Simulation summary

With SevenNet-l3i5 (machine-learned potential), we obtain for orthorhombic Mo<sub>5</sub>W [Cmmm] a lowest ω<sub>opt</sub>(Γ) (< 0 if imaginary) of 80.23 cm⁻¹.
Calculations on CdI2-type HfS<sub>2</sub> (+2% uniaxial strain parallel to [1-100]) with HSE06+D3(BJ) yield a calculated minimum vertical band gap of 2.692 eV.
With AM05, we obtain for Na3WO3F3 [R3] an E<sub>f</sub> of -2.5 eV/atom.
With PET-MAD-S 1.6 (machine-learned potential), we obtain for rhombohedral AlGa<sub>6</sub>N<sub>7</sub> [R3m] a lowest ω<sub>opt</sub>(Γ) (< 0 if imaginary) of 69.40 cm⁻¹, a mean κ<sub>lat</sub> (T = 300 K) of 127.9 W/(m K), a lattice contribution to the thermal conductivity normal to the c axis at 300 K of 141.6 W/(m K), a κ<sub>L</sub>,c(300 K) of 100.5 W/(m K) and an average κ<sub>L</sub> at 300 K (isotopically pure) of 151.1 W/(m K).